Crystal  Symmetry  Case  Functional  Result
L12 Fe₃Ge  -  Re at the Fe position, site fraction 1/24  r²SCAN  density of states within about 0.4 eV of the Fermi level 0.472 states/eV per atom; spin polarisation near the Fermi level -11.42 %; net spin moment of the cell 59.88 μB; largest spin moment on one atom 2.800 μB
Ba₂As  Pnma  Ge at the As position, site fraction 1/8  PBEsol  density of states within about 0.4 eV of the Fermi level 0.837 states/eV per atom
Co₄Si₃Ge  Cm  -  PBEsol  density of states within about 0.4 eV of the Fermi level 0.581 states/eV per atom; energy of mixing from CoGe and CoSi in the C2/m structure 7.281 meV/atom
Pt5Ag3  C2/m  Li substituting for Ag (site 1 of 2), 1 in 9  HSE06  density of states within about 0.4 eV of the Fermi level 0.591 states/eV per atom
A15 V₃Au  -  Pd at the Au position, site fraction 1/8  r²SCAN  density of states within about 0.4 eV of the Fermi level 1.063 states/eV per atom; spin polarisation near the Fermi level 22.77 %; net spin moment of the cell 15.05 μB; largest spin moment on one atom 0.582 μB
Pd4PtNiGe3  P1  neutral Pt-on-Ge antisite (site 3 of 3), 27-atom cell  r²SCAN  density of states within about 0.4 eV of the Fermi level 0.439 states/eV per atom
Y3ZrO  Pm-3m  neutral O vacancy, 40-atom cell  r²SCAN  density of states within about 0.4 eV of the Fermi level 1.140 states/eV per atom
Ca₂Pt₂Sn  C2/m  As at the Sn position, site fraction 1/6  r2SCAN+D3(BJ)  density of states within about 0.4 eV of the Fermi level 0.406 states/eV per atom
ZrNi₈Zn₃  P3m1  neutral Zr on the Ni site (site 2 of 4), supercell size: 36 atoms  HSE12s  density of states within about 0.4 eV of the Fermi level 0.499 states/eV per atom
CaLa₃Se₄  Cmmm  S at the Se position (next to 2 Ca and 4 La), site fraction 1/16  r²SCAN  density of states within about 0.4 eV of the Fermi level 0.505 states/eV per atom
TiTa₃NbC₅  Cm  -  HSE06  density of states within about 0.4 eV of the Fermi level 0.234 states/eV per atom
AgCu  R3̄m  Cd at the Ag position (site 3 of 3), x_Cd = 6.67%  r²SCAN  density of states within about 0.4 eV of the Fermi level 0.266 states/eV per atom
V₂MoFe  Fm3̄m  Ru at the Fe position, site fraction 1/8  LDA  density of states within about 0.4 eV of the Fermi level 0.843 states/eV per atom
TaNb₂WS₈  Imm2  neutral vacancy on the S sublattice (site 3 of 4), supercell size: 24 atoms  LDA  density of states within about 0.4 eV of the Fermi level 0.432 states/eV per atom
CaPd₂Ga₃  P6/mmm  -  HSE06  density of states within about 0.4 eV of the Fermi level 0.349 states/eV per atom
Ta₂Pt₉Al  P4/mmm  Ti at the Ta position, site fraction 1/4  r²SCAN  density of states within about 0.4 eV of the Fermi level 0.530 states/eV per atom
IrIn₅  I4/mcm  neutral B in an interstitial position, supercell size: 24 atoms  r²SCAN  density of states within about 0.4 eV of the Fermi level 0.261 states/eV per atom
Ti₄CrAlN₂  P6̄m2  -  r²SCAN  density of states within about 0.4 eV of the Fermi level 0.523 states/eV per atom; spin polarisation near the Fermi level 9.24 %; largest spin moment on one atom 3.096 μB
Ca3PtZn3  P-1  Cu substituting for Pt, 1 in 4  HSE06  density of states within about 0.4 eV of the Fermi level 0.503 states/eV per atom
ScHfPd₄Si₂  Amm2  In at the Si position (next to 6 Pd and 3 Sc), site fraction 1/8  r²SCAN  density of states within about 0.4 eV of the Fermi level 0.431 states/eV per atom
Ni5Al2Ge  C2/m  Ga substituting for Ge, 1 in 4  PBEsol  density of states within about 0.4 eV of the Fermi level 0.604 states/eV per atom
La3Ag3Zn8  C2/m  neutral La vacancy (site 2 of 2), 28-atom cell  optPBE-vdW  density of states within about 0.4 eV of the Fermi level 0.593 states/eV per atom
RuSn₂  I4/mcm  Os at the Ru position, x_Os = 25%  rSCAN  density of states within about 0.4 eV of the Fermi level 0.605 states/eV per atom
Ti₃Ga₂O  P4₁32  Pb at the Ga position, site fraction 1/8  vdW-DF2  density of states within about 0.4 eV of the Fermi level 0.453 states/eV per atom